Simulation summary

## beta-silicon nitride, substitutional hafnium impurity at the silicon site (Hf(Si))
r2SCAN results
shortest Hf–N separation, defect charge -4: 1.92 Å
distance of the Hf atom from the lattice site, charge -4: 0.59 Å